{"compound": "hexagonal SrHOBr", "space_group": "P6_3mc, hexagonal", "method": "vdW-DF2", "E_f [eV/atom]": -2.34}